Crystal; System; Theory; Remark; Result
gaseous TaFCl; name: chlorofluorotantalum; ωB97X-D3(BJ); a ground state's spin is unsure; "r(Ta-F) 1.883 Å; r(Ta-Cl) 2.309 Å; angle between the Ta–Cl and Ta–F bonds 174 °"
transition structure for gas-phase silyl-group transfer between TaF5 and SiHCl3 to form Ta(SiCl3)F4 and HF; on the singlet potential energy surface; ωB97X-D3(BJ); -; "length of the breaking Ta–F bond 2.21 Å; Mayer bond order (MBO) of the Ta–F bond being broken 0.40; length of the breaking H–Si bond 1.94 Å; Mayer bond order (MBO) of the H–Si bond being broken 0.28; d(Ta–Si) of the forming bond 2.81 Å; Ta–Si Mayer bond order (forming bond) 0.46"
the gas-phase ligand exchange TaF5 + SiH3N(CH3)2 → Ta(N(CH3)2)F4 + SiH3F; -; ωB97X-D3(BJ); -; "internuclear separation of the reacting Ta–F bond in the first reactant 1.85 Å; Ta-F Mayer BO (reacting bond, reactant 1) 1.07; Ta partial charge in the first reactant (Hirshfeld scheme) 1.04 e; second reactant's reacting Si–N bond length 1.72 Å; Mayer bond order (MBO) of the reactive Si–N bond in the second reactant 1.11; Hirshfeld charge on Si in the second reactant 0.34 e"